{"compound": "Cr2LiH6", "space_group": "P42/mnm, #136", "method": "r2SCAN", "D_calc [g cm⁻³]": 2.63, "cohesion energy [eV atom⁻¹]": 2.60}
{"compound": "ZrHfO2S2", "space_group": "R3m, #160", "method": "HSE06", "calculated band gap [eV]": 1.79}
{"compound": "Fe4Li2O7", "space_group": "P21, #4", "method": "r2SCAN+U", "volume per atom [Å3/atom]": 12.4}
{"compound": "ZrPd2S4", "space_group": "I41/a, #88", "method": "r2SCAN", "G-modulus [GPa]": 38, "tensile modulus [GPa]": 103}
{"compound": "Ba3PbHf2O9", "space_group": "P-3m1", "method": "r2SCANh", "net spin moment [μ_B/atom]": 0.00}
{"compound": "Cs3FeO5P", "space_group": "Ama2, #40", "method": "r2SCAN+U", "site magnetic moment (max.) [Bohr magnetons]": 3.23, "Js [T]": 0.00, "E(lowest non-FM order) − E(FM) [meV per magnetic atom]": -57}
{"compound": "RhNiGdSi2", "space_group": "I-4m2, #119", "method": "r2SCAN+rVV10", "D_calc [g cm⁻³]": 7.95, "decomposition energy ΔEd (compound minus competing phases) [meV per atom]": 42, "cohesion energy [eV atom⁻¹]": 5.90, "density of states at the Fermi level [per eV per atom]": 0.51}
{"compound": "TiLiCl4", "space_group": "Fmmm, #69", "method": "r2SCAN+rVV10", "calculated band gap [eV]": 0.90}
{"compound": "Cu2ZnSiSe4", "space_group": "I-4", "method": "PBE", "net spin moment [μ_B/atom]": 0.00}
{"compound": "SnPt2Y2", "space_group": "P4/mbm, #127", "system": "nonmagnetic calculation", "method": "PBE", "E_form [eV atom⁻¹]": -1.13}
{"compound": "CuK3O4", "space_group": "Immm, #71", "method": "r2SCAN", "calculated band gap [eV]": 0.51}
{"compound": "Ta3I7", "space_group": "C2/m, #12", "method": "HSE06", "calculated min. direct gap [eV]": 1.41}
{"compound": "Cu3K3As2", "space_group": "R-3m, #166", "method": "r2SCAN", "high-frequency dielectric constant ε∞ (r2SCAN)": 6.86}
{"compound": "SbSiTe3", "space_group": "R-3, #148", "method": "r2SCAN+rVV10", "volume per atom [Å3/atom]": 32.4}
{"compound": "Pd3PbO6", "space_group": "Cmmm, #65", "method": "r2SCAN", "remark": "the magnetic order is undecided", "net spin moment [μ_B/atom]": 0.05}
{"compound": "SnS2O7", "space_group": "C2, #5", "method": "PBE", "volume per atom [Å3/atom]": 17.7}
{"compound": "Ni10Si3O16", "space_group": "R-3m, #166", "system": "double counting: following, kelvin: 600", "method": "PBEsol+DMFT at 600 K", "magnetic-ion share of the DMFT DOS at the gap edge where that share is smaller (0 if gapless or if a wide band sets the gap) [%]": 62}
{"compound": "ordered BaSe0.5S0.5", "space_group": "R-3m, #166", "method": "PBE", "D_calc [g cm⁻³]": 4.58, "decomposition energy ΔEd (compound minus competing phases) [meV per atom]": 4, "cohesion energy [eV atom⁻¹]": 4.46}
{"compound": "Rb2AgFeCl6", "space_group": "Fm-3m", "method": "HSE06", "Js [T]": 0.00}
{"compound": "TiHfCN", "space_group": "R3m, #160", "method": "r2SCAN", "bulk modulus [GPa]": 264}
{"compound": "TiFeI4", "space_group": "P-3m1, #164", "method": "r2SCAN+U+rVV10", "E_form [eV atom⁻¹]": -0.72}
{"compound": "MnCoDy2O6", "space_group": "P21/m, #11", "method": "r2SCAN", "remark": "4f moments left out", "net spin moment [μ_B/atom]": 0.00}
{"compound": "ilmenite-type MnNiO3", "method": "r2SCAN+rVV10", "D_calc [g cm⁻³]": 5.83, "decomposition energy ΔEd (compound minus competing phases) [meV per atom]": -59, "cohesion energy [eV atom⁻¹]": 5.19}
{"compound": "Rh2Pt4GeSi", "space_group": "Cm", "method": "r2SCAN", "net spin moment [μ_B/atom]": 0.00}
{"compound": "Na4O3", "space_group": "C2/m, #12", "method": "PBE", "E_form [eV atom⁻¹]": -1.09}
{"compound": "InRbBr2", "space_group": "Pnma, #62", "method": "G₀W₀@r2SCAN, before the exciton", "calculated G₀W₀ quasiparticle gap (excitonic effects neglected) [eV]": 4.63}
{"compound": "RbCdN3O6", "space_group": "R3, #146", "method": "PBE", "net spin moment [μ_B/atom]": 0.00}
{"compound": "magnesium silicon nitride (MgSiN2)", "space_group": "R-3m, #166", "method": "r2SCAN", "E_form [eV atom⁻¹]": -1.08}
{"compound": "CoCl2", "space_group": "P42/nmc", "method": "r2SCAN+U", "site magnetic moment (max.) [Bohr magnetons]": 2.58, "Js [T]": 0.00, "E(lowest non-FM order) − E(FM) [meV per magnetic atom]": -25, "lab value": "CoCl2 (rhombohedral, R-3m): ordered moment 3.1 μB (for Co, neutron diffraction)"}
{"compound": "ReTiO4", "space_group": "Cmmm, #65", "method": "r2SCAN", "site magnetic moment (max.) [Bohr magnetons]": 1.24, "Js [T]": 0.00, "absolute spin polarisation at the Fermi level [%]": 0.0, "E(lowest non-FM order) − E(FM) [meV per magnetic atom]": -270}
{"compound": "ReCaSiO5", "space_group": "C2/c, #15", "method": "r2SCAN", "E_form [eV atom⁻¹]": -2.59}
{"compound": "NbFeB", "space_group": "P-62m", "method": "PBE", "D_calc [g cm⁻³]": 7.98, "decomposition energy ΔEd (compound minus competing phases) [meV per atom]": -36, "cohesion energy [eV atom⁻¹]": 6.63, "density of states at the Fermi level [per eV per atom]": 0.59}